First-principles data

Calculations on F on Te's site in ZnInAsTe (R3m) with r²SCAN+rVV10 with HSE06 band edges (remark: further charges may be stable) yield a transition level above valence band (+1/-1) of 0.97 eV and a transition level below conduction band (+1/-1) of 0.04 eV.
With r²SCAN+rVV10 with HSE06 band edges, we obtain for a K vacancy (V_K) in K₂S₂SeTh (C2/m, monoclinic) (position 2a, x/a = 0, y/b = 0, z/c = 0) (remark: further charges may be stable) a transition level above valence band (0/-1) of 0.89 eV and a transition level below conduction band (0/-1) of 2.77 eV.
Calculations on Zr incorporated on the Bi sublattice (Zr_Bi) in Bi₁₀O₂₄Se₃ (C2, monoclinic) (on the 4c site with fractional coordinates (0.08, 0.5, 0.59)) with r²SCAN with HSE06 band edges yield a transition level above valence band (+1/-1) of 2.03 eV and a transition level below conduction band (+1/-1) of 1.88 eV.
Calculations on O on F's site next to interstitial F in CaF2 (Fm-3m) with r²SCAN (remark: O_F–F_i(-2) is lower with its parts further apart) yield a transition level above valence band (-1/-2) of 3.76 eV.